DFT results

PBEsol on HSE06 geometries run on Si, Sb–Se defect pair (Sb_{Si}–Se_{Si}), charge 0, spin 1/2, about C3v symmetry, nucleus: Se with 3 Si at 2.42 Å, part of the defect, 2.42 Å from the atom with the most spin (remark: probably depends on the cell's size) finished: spin density integrated over the atom's Voronoi cell = 0.029 electrons
r²SCAN on r²SCAN+rVV10 geometries run on amorphous Sc2O3, one Ar atom, at one cell's bottleneck, centred 1.19 Å from the nearest atom of the undisturbed glass, closest contact Ar to Sc 2.52 Å (remark: not checked against measurements; a learned potential made the glass; bonds of the glass change; what the saddle joins is unconfirmed; a lower path may be missing; the top is approximate, as no saddle converged) finished: overall permeation barrier along the optimal minimum-energy path (MEP) through the glass, referenced to the isolated gas species = 5.37 eV, ETS − E_min for diffusion (TS: highest point of the easiest path through the glass, min: lowest-energy site) = 3.54 eV
rev-vdW-DF2 run on bilayer of MoSiGeN4 (N-Ge-N-Mo-N-Si-N from the bottom) on MoSi2N4 sliding from AbBcBbA BaAcAaB to AbBcBbA CbBaBbC stacking, stacking listed bottom to top, anions in uppercase, layers strained to a common in-plane lattice constant (remark: not checked against measurements; this method probably binds layers somewhat too strongly) finished: interlayer binding energy (in AbBcBbA BaAcAaB stacking) = 24.00 meV/Å², sliding barrier (out of AbBcBbA BaAcAaB stacking) = 35.33 meV per unit cell, sliding barrier per area (out of AbBcBbA BaAcAaB stacking) = 4.759 meV/Å², sliding barrier (out of AbBcBbA CbBaBbC stacking) = 0.92 meV per unit cell
r²SCAN+rVV10 run on β-Si3N4(0001) with 6.0 NH2/nm² and 6.0 NH/nm², band of the scissor of NH2 bonded to Hf and Si (3 modes per cell) at the reacting site before the step N-HfCl3* + N2H4 → N-HfCl2(NHNH2)* + HCl (earlier: HfCl4 binds at N-H and loses Cl as HCl), simulation cell of 1.5 nm² (remark: such values missed their lab check in r2SCAN+rVV10) finished: intensity-weighted average harmonic wavenumber = 1564 cm⁻¹, ν̃_harm with H replaced by ²H = 1156 cm⁻¹
HSE06 on r²SCAN geometries run on a-InZnO (In:Zn = 1:2), Zn atom (bonded to 5 O; to 4 O without the defect; 3.01 Å from the defect) at an O vacancy (charge +2; the missing O was bonded to 2 In and 2 Zn; nearest metals Zn at 1.9 Å, In at 1.9 Å, Zn at 2.0 Å, In at 2.5 Å and Zn at 3.0 Å) (remark: such values missed their lab check; a learned potential made the glass) finished: C_Q (e²qQ/h) of ⁶⁷Zn = 16.7 MHz
RPBE run on AlCu in C2/m, H–vacancy defect pair (H_{i}–Va_{Cu}), V_Cu on Wyckoff 4i with nearest neighbor Al at 2.49 Å, β = 125° (remark: not checked against measurements) finished: formation energy relative to the most stable H site in the extreme Cu-rich limit, where a native defect has zero formation energy = 0.19 eV, formation energy relative to the most stable H site in the extreme Al-rich limit, where a native defect has zero formation energy = 0.00 eV, relative formation energy of H (most stable site = 0) at chemical potentials midway between the two limits = 0.00 eV
r²SCAN on HSE06 geometries run on hafnon (HfSiO4), Ti replacing Hf (Ti_{Hf}), charge +1, spin 1/2, about C1 symmetry, nucleus: O with 1 Si at 1.65 Å and 2 Hf at 2.17 to 2.26 Å, 2.41 Å from the atom with the most spin (remark: in a test radical the isotropic part was over 25% off the all-electron value) finished: isotropic part of the ¹⁷O hyperfine tensor = -42.0 MHz, axial component of the ¹⁷O hyperfine tensor, (A∥ − A_iso)/2 = -38.1 MHz
HSE run on monoclinic HfO2, Sc–H defect pair (Sc_{Hf}–H_{i}), charge +1, spin 1/2, about C1 symmetry, nucleus: Hf with 7 O at 2.02 to 2.26 Å, 2.15 Å from the atom with the most spin finished: spin density integrated over the atom's Voronoi cell = -0.013 electrons, s-orbital spin population in the atom's PAW sphere = -0.001 electrons, net p-electron spin within the atom's projector augmented-wave sphere = -0.001 electrons, Nd↑ − Nd↓ in the atom's PAW sphere = -0.013 electrons